Simulation summary

In experiments on Sb2O3 (Pccn), the refractive index is 2.35 (orthorhombic, at 589 nm). At the GGA-PBEsol level, antimony(III) oxide (Sb₂O₃) (Pccn, No. 56) shows a frequency of the lowest Γ-point optical mode (negative values denote imaginary frequencies) of 27.01 1/cm, a relative permittivity ε_r (electronic contribution, averaged over directions) of 5.728 and a n_∞ (orientational average) of 2.393. At the PET-OMat-S (machine-learned potential) level, Ti₅WCo₄ (P4/mmm, No. 123) shows a frequency of the lowest Γ-point optical mode (negative values denote imaginary frequencies) of 57.88 1/cm. According to PET-OMat-S (machine-learned potential), Mn2Fe3Co2Pt (C2/m) has a frequency of the lowest Γ-point optical mode (negative values denote imaginary frequencies) of 105.5 1/cm. According to PET-OMat-S (machine-learned potential), PuRh₃ (Pm3̄m, No. 221) has a frequency of the lowest Γ-point optical mode (negative values denote imaginary frequencies) of 114.2 1/cm. At the GGA-PBEsol level, RaSrCaFeSe₆ (F4̄3m, No. 216) shows a frequency of the lowest Γ-point optical mode (negative values denote imaginary frequencies) of -42.18 1/cm. At the MACE-MPA-0 (machine-learned potential) level, Pd₃NiSn₂Sb₆ (R3̄, No. 148) shows a frequency of the lowest Γ-point optical mode (negative values denote imaginary frequencies) of 44.56 1/cm. At the GGA-PBEsol level, K₃AuS₂ (R32, No. 155) shows a frequency of the lowest Γ-point optical mode (negative values denote imaginary frequencies) of -28.53 1/cm, a relative permittivity ε_r (electronic contribution, averaged over directions) of 3.085 and a n_∞ (orientational average) of 1.756. At the r2SCAN meta-GGA level, TiMoCN (P4/mmm, No. 123) (keeping the TiZrCN lattice) shows a frequency of the lowest Γ-point optical mode (negative values denote imaginary frequencies) of 64.21 1/cm. At the MACE-MPA-0 (machine-learned potential) level, CeNiAlSn₃ (Cmcm, No. 63) shows a frequency of the lowest Γ-point optical mode (negative values denote imaginary frequencies) of 49.20 1/cm. At the GGA-PBEsol level, In₄MnPd₅ (P4/mmm, No. 123) (remark: not the ground state) shows a frequency of the lowest Γ-point optical mode (negative values denote imaginary frequencies) of 47.92 1/cm. At the GGA-PBEsol level, cubic sodium thioantimonate shows a frequency of the lowest Γ-point optical mode (negative values denote imaginary frequencies) of 66.55 1/cm, a relative permittivity ε_r (electronic contribution, averaged over directions) of 5.056, a n_∞ (orientational average) of 2.249 and a signed birefringence (n_ε − n_ω) of 0.000. According to MACE-MPA-0 (machine-learned potential), RuZr₂N (Immm, No. 71) has a frequency of the lowest Γ-point optical mode (negative values denote imaginary frequencies) of -67.02 1/cm. According to GGA-PBEsol, GaAlPAs (Pmm2) (+2.25% biaxial strain in the (100) plane) has a frequency of the lowest Γ-point optical mode (negative values denote imaginary frequencies) of 97.55 1/cm. According to r2SCAN meta-GGA, TaNbC2 (P-6m2) (at 10 GPa) has a frequency of the lowest Γ-point optical mode (negative values denote imaginary frequencies) of 164.7 1/cm. According to rVV10, C₁₀H₁₂N₂O₈S₂ (P1̄, No. 2) (under 2 GPa) has a frequency of the lowest Γ-point optical mode (negative values denote imaginary frequencies) of 61.42 1/cm. According to GGA-PBEsol, HfTi2PdNi3P4 (Pm) has a frequency of the lowest Γ-point optical mode (negative values denote imaginary frequencies) of 121.1 1/cm. At the PET-MAD-S 1.6 (machine-learned potential) level, BaSrCa₂Zn₄Si₄ (C2/m, No. 12) shows a frequency of the lowest Γ-point optical mode (negative values denote imaginary frequencies) of 84.88 1/cm. According to GFN1-xTB (tight binding), InAl₄P₄As (I4̄, No. 82) has a frequency of the lowest Γ-point optical mode (negative values denote imaginary frequencies) of 86.49 1/cm. According to GGA-PBEsol, HfZrIr₂Co₂Cd₂ (P4̄m2, No. 115) has a frequency of the lowest Γ-point optical mode (negative values denote imaginary frequencies) of 60.48 1/cm. According to HSE06 hybrid DFT, V3W2Al (P4/mmm) has a frequency of the lowest Γ-point optical mode (negative values denote imaginary frequencies) of 104.7 1/cm. At the MACE-MPA-0 (machine-learned potential) level, TlPrS₂ (R3̄m, No. 166) shows a frequency of the lowest Γ-point optical mode (negative values denote imaginary frequencies) of 39.04 1/cm. At the GGA-PBEsol level, SRO (SrRuO₃) (P2₁/m, No. 11) shows a frequency of the lowest Γ-point optical mode (negative values denote imaginary frequencies) of 113.4 1/cm. According to PET-MAD-S 1.6 (machine-learned potential), Li₂ZnSiS₂Te₂ (C2, No. 5) has a frequency of the lowest Γ-point optical mode (negative values denote imaginary frequencies) of 74.00 1/cm. At the SevenNet-l3i5+D3(BJ) (machine-learned potential) level, Y2ZnSnO6 (C2/m) shows a frequency of the lowest Γ-point optical mode (negative values denote imaginary frequencies) of -100.6 1/cm.